First-principles data

At the r²SCAN+D4 level, ClZr (R-3m, no. 166) shows a net spin moment of 0.0 Bohr magnetons per atom. According to r²SCAN, a neutral iron vacancy in Ba3Fe2O6 (I4/mmm, no. 139) (Fe-rich) has a formation energy of 3.8 eV. According to r²SCAN, N4NaZr3 (Cmmm, no. 65) has a ΔHf of -1.7 eV/atom. At the HSE06+D3 level, AsGe3LiTe5 (R3m, no. 160) shows a ΔHf of -0.2 eV/atom. According to r²SCAN+rVV10, the (110) surface of Zn3Se2S (Cmc21) has a surface energy σ of 0.5 J/m2. According to r²SCAN+U, γ-FeLiO2 has a shear elastic modulus of 90 GPa and an elastic modulus (E) of 223 GPa. According to PBEsol, the Ga3PdSr(011) surface (Cmcm, no. 63) has a vacuum work function of 3.8 eV. At the HSE06 level, Cl2NbSe2 (P-1, no. 2) shows a computed energy band gap of 1.9 eV. At the r²SCAN level, AgTi48S24 (Pm) (no spin) shows a mean atomic volume of 15 Å³ per atom. According to r²SCAN, Gd8Lu7O24Y (P-1, no. 2) has a shear elastic modulus of 72 GPa and an elastic modulus (E) of 188 GPa. At the r²SCAN level, GeMnPt5 (P4/mmm, no. 123) shows a bulk modulus K of 211 GPa. At the r²SCAN level, Ga2MgPd3 (P-3m1, no. 164) shows a density of 9.04 g/cc, a decomposition energy (negative if stable) of 24 meV/atom, a crystal binding energy relative to isolated atoms of 3.95 eV/atom and a DOS at EF of 0.36 per eV per atom.